Computed values

GGA-PBEsol run on Ba2MgZn3Al4 [P-4m2], neutral Ba vacancy, 30-atom cell, from the pure elements finished: defect formation energy = 3.31 eV
HSE run on La2PdZn [P21/m], neutral Zn vacancy, 32-atom cell, from the pure elements (remark: doubtful: it includes the strain energy of another functional's geometry) finished: defect formation energy = 0.86 eV
LDA run on barium arsenide (Ba₂As) [Fm3̄m, #225], neutral Ba vacancy, As-rich case, periodic cell with 24 atoms finished: defect formation energy = -0.39 eV
r2SCAN+D3(BJ) run on AlGeTe3, neutral Ge vacancy in a sheet, 40-atom cell, from the pure elements (remark: doubtful: it includes the strain energy of another functional's geometry) finished: defect formation energy = 2.37 eV
LDA run on ordered Ga₀.₆₂₅Al₀.₃₇₅P₀.₆₂₅As₀.₃₇₅ [P1, #1], neutral F interstitial defect, 32-atom supercell, referenced to the pure elements (remark: doubtful: it includes the strain energy of another functional's geometry) finished: defect formation energy = -2.76 eV
HSE run on lanthanum scandium palladium silicide (La₂ScPd₄Si₃) [P4̄m2, #115], neutral Pd vacancy (site 3 of 3), 30-atom supercell, referenced to the pure elements (remark: doubtful: it includes the strain energy of another functional's geometry) finished: defect formation energy = 2.45 eV
r²SCAN run on Zn₃In₂Ge₃N₈ [Cmm2, #35], neutral N vacancy (next to 3 Ge and 1 In), 32-atom supercell, referenced to the pure elements finished: defect formation energy = 2.07 eV
GGA-PBEsol run on Ba2Pt3ZnSi4 [P-4m2], neutral Zn-on-Pt antisite (5-fold site), 30-atom cell, from the pure elements finished: defect formation energy = 1.61 eV
r2SCAN+D4 run on Ac₂SiBr₂, neutral Ac vacancy in a sheet, 35-atom supercell, referenced to the pure elements (remark: doubtful: it includes the strain energy of another functional's geometry) finished: defect formation energy = 5.55 eV
r2SCAN+rVV10 run on Ti-Fe-In compound TiFe₄In [F4̄3m, #216], neutral antisite Ti on the In sublattice, 24-atom supercell, referenced to the pure elements (remark: doubtful: it includes the strain energy of another functional's geometry) finished: defect formation energy = -0.88 eV
GGA-PBEsol run on ordered Mg₂.₅Zn₀.₅Ag [Pbam, #55], neutral Zn vacancy, 32-atom supercell, referenced to the pure elements finished: defect formation energy = 0.30 eV
PET-OMAD-S (machine-learned potential) run on scandium bismuth telluride (Sc₂BiTe) [R3̄m, #166], neutral Bi vacancy, 28-atom supercell, referenced to the pure elements finished: defect formation energy = 2.96 eV
r²SCAN run on Ga₅Al₂As₂Sb₅ [P1, #1], neutral antisite As on the Sb sublattice (site 2 of 5), 28-atom supercell, referenced to the pure elements finished: defect formation energy = -0.40 eV
HSE run on Y6AlSb2 [P-62m], neutral C interstitial, 27-atom cell, from the pure elements (remark: doubtful: it includes the strain energy of another functional's geometry) finished: defect formation energy = -0.59 eV
r²SCAN run on calcium nickel gold nitride (Ca₂NiAuN) [P4/mmm, #123], neutral N vacancy, 30-atom supercell, referenced to the pure elements finished: defect formation energy = 2.87 eV
TM run on Mg₂TeO₅ [C2/c, #15], neutral Te vacancy, 48-atom supercell, referenced to the pure elements (remark: doubtful: it includes the strain energy of another functional's geometry) finished: defect formation energy = 12.52 eV
MACE-MPA-0 (machine-learned potential) run on Mn-Co-Ga compound MnCo₃Ga₂ [Cmmm, #65], neutral antisite Ga on the Mn sublattice, 24-atom supercell, referenced to the pure elements finished: defect formation energy = -0.44 eV
LDA run on Ti2InS [R3m], neutral O interstitial, 28-atom cell, from the pure elements (remark: doubtful: it includes the strain energy of another functional's geometry) finished: defect formation energy = -3.68 eV
HSE run on NbW₃S₆Se₂ [P6̄m2, #187], neutral W vacancy (site 2 of 2), 36-atom supercell, referenced to the pure elements (remark: doubtful: it includes the strain energy of another functional's geometry) finished: defect formation energy = 6.21 eV
MS-B86bl run on Ta3Mo2Cr3N4 [P4mm], neutral Ta vacancy (site 3 of 3), 48-atom cell, from the pure elements (remark: doubtful: it includes the strain energy of another functional's geometry) finished: defect formation energy = 3.24 eV
HSE run on NbMo3S2Se6 [P3m1], neutral S vacancy (site 1 of 2), 36-atom cell, from the pure elements (remark: doubtful: it includes the strain energy of another functional's geometry) finished: defect formation energy = 3.34 eV
MACE-MPA-0 (machine-learned potential) run on In₂Ga₃BAs₆ [Pmm2, #25], neutral In vacancy (site 1 of 2), 24-atom supercell, referenced to the pure elements finished: defect formation energy = 1.82 eV
rVV10 run on NbW₃S₇Te [P3m1, #156], neutral S vacancy (site 1 of 7), 36-atom supercell, referenced to the pure elements finished: defect formation energy = 3.54 eV
BEEF-vdW run on Ca-Mg-Zn compound CaMg₂Zn₉ [C2/m, #12], neutral Zn vacancy (site 2 of 3), 36-atom supercell, referenced to the pure elements (remark: doubtful: it includes the strain energy of another functional's geometry) finished: defect formation energy = 0.17 eV
AM05 run on indium gallium aluminum arsenide (InGa₅AlAs₇) [R3m, #160], neutral As vacancy (site 5 of 7), 42-atom supercell, referenced to the pure elements (remark: doubtful: it includes the strain energy of another functional's geometry) finished: defect formation energy = 1.58 eV
r²SCAN run on Pt-Pd-Au-Bi compound PtPdAuBi [F4̄3m, #216], neutral Bi vacancy, 32-atom supercell, referenced to the pure elements (remark: doubtful: it includes the strain energy of another functional's geometry) finished: defect formation energy = 0.62 eV
r²SCAN run on lanthanum nickel silver silicide (La₂Ni₃AgSi₄) [P4̄m2, #115], neutral Si vacancy (site 2 of 3), 30-atom supercell, referenced to the pure elements finished: defect formation energy = 2.31 eV
MS-PBEl run on Ti-Zn compound Ti₄Zn [I4/mmm, #139], neutral Ti vacancy (next to 12 Ti), Ti-rich case, periodic cell with 25 atoms (remark: doubtful: it includes the strain energy of another functional's geometry) finished: defect formation energy = 2.38 eV
GGA-PBEsol run on Ba-Au-Al compound Ba₄Au₃Al [Pmm2, #25], neutral antisite Al on the Au sublattice (site 1 of 3), 32-atom supercell, referenced to the pure elements finished: defect formation energy = 1.13 eV
MS0 run on Zr-Ru-Fe-Sn compound ZrRuFeSn [F4̄3m, #216], neutral antisite Fe on the Sn sublattice, 32-atom supercell, referenced to the pure elements (remark: doubtful: it includes the strain energy of another functional's geometry) finished: defect formation energy = 2.17 eV
BEEF-vdW run on ordered Mg₀.₁₂₅Hg₀.₂₅Zn₀.₆₂₅S [P3m1, #156], neutral S vacancy (site 8 of 8), 48-atom supercell, referenced to the pure elements (remark: doubtful: it includes the strain energy of another functional's geometry) finished: defect formation energy = 3.34 eV
r²SCAN run on hafnium chromium nitride (Hf₄CrN₅) [R3̄m, #166], neutral N vacancy (site 1 of 3), 40-atom supercell, referenced to the pure elements finished: defect formation energy = 3.20 eV